First-principles data

At the DFT (r2SCAN) level, S at the coincidence-site-lattice (CSL) interface of Cu(111) and trigonal Ta2N(0001) with Ta termination (1 solute per 0.72 nm², 13:9 surface unit cell match, twist angle 13.9°, Ta2N strain -1.2% and -1.2%) (remark: not checked against measurements; an idealized interface, with no sites tried inside the Ta2N) shows an E_seg at the most favorable segregation site, relative to a substitutional site in bulk Cu (negative if bound) of -0.87 eV.
At the optB88-vdW//r2SCAN+rVV10 level, the reaction Si(nPr)(OMe)3 → Si(nPr)(OMe)2* + OMe* (with further changes of bonds; Si(nPr)(OMe)3 = trimethoxy(propyl)silane) on amorphous HfO2 surface with an OH density of 6.7 nm⁻² (in-plane cell area 1.19 nm²) (remark: not checked against measurements; one patch of a glass that a learned potential made; other bonds change too) shows a reaction energy from the separated reactants to the adsorbed products of -1.96 eV.
According to PBE0-D3(BJ) on r2SCAN+rVV10 geometries, the reaction Zr-O + H2O → Zr-OH + H-O of one molecule with one Zr-O bond in ZrSiO4 (amorphous) (attack on the Zr of an ZrO5 unit at one 2.09 Å bond chosen for a low saddle point, leaving O shared by 3 Zr at 98° and 149° to that bond) (remark: not checked against measurements; a learned potential made the glass; other bonds change too; the search is unsure in glasses with a metal) has an energy of the pre-reaction complex relative to the gas-phase molecule and the bare glass of -1.27 eV.
At the hybrid DFT (HSE06) level, the chromium interstitial paired with substitutional carbon in diamond cubic silicon (charge 0, spin 2, about Cs symmetry, nucleus: Si with 1 C at 1.94 Å, 3 Si at 2.33 to 2.48 Å and 1 Cr at 2.56 Å, 2.56 Å from the atom with the most spin, mean of 2 alike) (remark: the isotropic part lacks core polarization) shows a ²⁹Si Fermi contact term of 5.17 MHz and an anisotropic part b of the silicon-29 hyperfine interaction (where A∥ = a + 2b) of -0.80 MHz.
At the ωB97M-V//ωB97X-D3(BJ) level, the OH⁻ + W(OH)2 fragmentation channel in DEA to gaseous W(OH)3 (remark: not checked against measurements; a ground state's spin is unsure) shows a 0 K thermochemical limit for the reaction of 2.38 eV.
At the ωB97X-D3(BJ) level, the transition state of the gas-phase ligand exchange MoO2F2 + AlH(CH3)2 → MoH(O)2F + Al(CH3)2F (singlet path, step 2 of 2) shows a molybdenum–fluorine distance for the bond that the reaction cleaves of 2.32 Å, a Mayer bond order of the Mo–F bond broken in the reaction of 0.20, an aluminum–hydrogen distance for the bond that the reaction cleaves of 2.54 Å, a Mayer bond order of the Al–H bond broken in the reaction of 0.04, a Mo–H separation for the bond created by the reaction of 1.72 Å and a Mayer bond order (MBO) of the Mo–H bond created during the reaction of 0.91.
According to ωB97M-V//ωB97X-D3(BJ), gaseous Mo(EtCp)(CO) (name: carbonyl(ethylcyclopentadienyl)molybdenum) has an electronic energy of the sextet relative to the doublet of 0.16 eV and an E_el(quartet) − E_el(doublet) of 0.27 eV.
At the RPBE level, a palladium-for-aluminum substitution in nickel monoaluminide (NiAl) (Pm-3m, No. 221) (remark: not checked against measurements) shows a ΔE_f relative to the most stable Pd site (Ni-rich limit set by E_f = 0 for a native defect) of 0.00 eV, a ΔE_f relative to the most stable Pd site (Al-rich limit set by E_f = 0 for a native defect) of 1.74 eV and a formation energy above that of the most favorable Pd site, for chemical potentials at the middle of their allowed range of 0.83 eV.
According to PBEsol ΔSCF on r2SCAN+rVV10 geometries, a surface Ru atom (bonded to 6 Al and 4 Ru, and to Cl of the adsorbate; level with the adsorbate-free surface's top heavy atom; one of 2 alike) beside reacted MoCl5 (split into Cl4Mo (on Al and Ru) and Cl (on Al and Ru)) on bare RuAl (110) substrate (areal coverage of 1.00 per square nanometer) (remark: its lab check passed, but had no case like this; other products may be lower) has a ΔBE(Ru 3d5/2) vs. the substrate peak of -0.04 eV.
According to r2SCAN+rVV10, the reaction [C5H14NSi]* + HfCl4 → Cl* + [C5H14NSi]HfCl3* at a full inhibitor layer of (dimethylamino)trimethylsilane (bound by SiMe3(NMe2) → SiC5H14N* + ½ H2; 2.0 per nm²) on clean Mo(110) surface (in-plane cell area 1.54 nm²) has a Hf–N distance of the forming or breaking bond in the activated complex of 2.23 Å, a Hf–Cl distance of the forming or breaking bond in the activated complex of 2.74 Å and a Cl–Mo distance of the forming or breaking bond in the activated complex of 2.78 Å.
According to DFT (r2SCAN), a tungsten-for-titanium substitution in titanium silicon carbide (Ti3SiC2) (P63/mmc, No. 194) (most favorable crystallographically distinct site) has a net Bader charge of tungsten of 1.68 e, an atomic magnetic moment of tungsten of 0.0 Bohr magnetons, a relaxation volume of -1.5 Å3 and a shortest tungsten-carbon distance of 2.18 Å.
According to RPBE//rev-vdW-DF2, the reaction CHC* → CH* + C* on Ni(111) has an intrinsic activation energy of the surface step, from the adsorbed reactant of 1.35 eV.
According to PBEsol on rescaled r2SCAN geometries, the oxygen interstitial in copper dialuminide (CuAl2) (I4/mcm, No. 140) (p(H2O) = p(H2) = 1 bar, assuming no compound formation) (remark: not checked against measurements; beyond the dilute limit, so only a formal value) has a base-10 logarithm of the solid solubility of oxygen at 100 °C in atoms per matrix atom of 14.9, a base-10 logarithm of the solid solubility of oxygen at 400 °C in atoms per matrix atom of 7.2 and a base-10 logarithm of the solid solubility of oxygen at 800 °C in atoms per matrix atom of 3.7.
At the r2SCAN+rVV10//rev-vdW-DF2 level, the reaction Ti(N(CH3)2)2(NH3)(Cp)* → Ti(N(CH3)2)2(NH2)(Cp)* + H* on N/Ti-terminated TiN(100) (remark: this method puts whole depositions too far uphill) shows a reaction energy relative to isolated adsorbed species, without coadsorbate interactions of -0.69 eV.
According to rev-vdW-DF2, Ta((CH3)3CN)(HN(CH3)2)(N(CH3)2)2(NH) adsorbed on N-terminated ε-TaN(10-11) (remark: this method missed its lab check) has a formation energy ΔE_f with respect to solid tantalum and gaseous CH4, NH3 and H2 of 2.86 eV.
At the ωB97M-V//ωB97X-D3(BJ) level, the gas-phase dissociative ionization e⁻ + MoCl3(NEtMe) → MoCl3⁺ + NEtMe + 2 e⁻ (remark: not checked against measurements) shows a 0 K thermochemical limit for the reaction of 11.91 eV.